Computed values

Calculations on tetragonal Ca<sub>2</sub>MgPd<sub>3</sub>As<sub>4</sub> (No. 115) with HISS yield a DOS near E<sub>F</sub> (about ±0.4 eV) of 0.283 states/eV per atom.
With optPBE-vdW, we obtain for a neutral Ru vacancy defect (site 1 of 4) in tetragonal Ti<sub>3</sub>Ru<sub>8</sub>Al<sub>5</sub> (No. 107) (supercell of 32 atoms) a DOS near E<sub>F</sub> (about ±0.4 eV) of 0.636 states/eV per atom.
Calculations on Br incorporated on the S sublattice (site 5 of 5) in monoclinic Zr<sub>4</sub>S<sub>5</sub>SeTe<sub>2</sub> (No. 6) (substituted fraction x = 1/15) with r2SCAN yield a DOS near E<sub>F</sub> (about ±0.4 eV) of 0.286 states/eV per atom.
Calculations on RhGe4 (P3121) with BEEF-vdW yield a DOS near E<sub>F</sub> (about ±0.4 eV) of 0.275 states/eV per atom.
With r2SCAN, we obtain for Cr incorporated on the Ta sublattice in L12 TaCo<sub>3</sub> (substituted fraction x = 1/8) a DOS near E<sub>F</sub> (about ±0.4 eV) of 0.822 states/eV per atom.
Calculations on MoReS4 (Pc) with r2SCAN+D3(BJ) yield a DOS near E<sub>F</sub> (about ±0.4 eV) of 0.464 states/eV per atom.
Calculations on Se incorporated on the S sublattice (site 1 of 2) in orthorhombic Sc<sub>4</sub>S<sub>3</sub> (No. 65) (substituted fraction x = 1/12) with HISS yield a DOS near E<sub>F</sub> (about ±0.4 eV) of 0.421 states/eV per atom.
Calculations on C incorporated on the N sublattice (site 3 of 5) in trigonal InGa<sub>5</sub>N<sub>5</sub>Sb (No. 156) (substituted fraction x = 1/15) with PBEsol yield a DOS near E<sub>F</sub> (about ±0.4 eV) of 0.158 states/eV per atom.
With HSE12s, we obtain for Ca incorporated on the Sr sublattice in trigonal Sr<sub>2</sub>Au<sub>3</sub>Al<sub>6</sub> (No. 157) (substituted fraction x = 1/6) a DOS near E<sub>F</sub> (about ±0.4 eV) of 0.344 states/eV per atom.
With r2SCAN+SOC, we obtain for Bi incorporated on the vanadium sublattice in trigonal CV<sub>2</sub> (No. 164) (x_Bi = 16.7%) a DOS near E<sub>F</sub> (about ±0.4 eV) of 0.547 states/eV per atom.
With rev-vdW-DF2, we obtain for rhombohedral Co<sub>3</sub>PdNi (No. 160) a DOS near E<sub>F</sub> (about ±0.4 eV) of 1.179 states/eV per atom, a spin polarization near the Fermi level of -63.01 % and a largest on-site spin moment of 1.729 μB.
Calculations on tetragonal Au<sub>4</sub>In<sub>3</sub>Sb (No. 139) with r2SCAN (remark: doubtful) yield a DOS near E<sub>F</sub> (about ±0.4 eV) of 0.329 states/eV per atom.